Crystal, Symmetry, Functional, net spin moment [μB per atom]
D03 Fe3Ga, Fm-3m, HSE06, 0.7